r2SCAN+rVV10 gives NiS(11-20) (R3m) on MgGeAs2(110) (I-42d) (remark: this method failed a lab check: work of separation) a work of separation of 1.27 J/m2.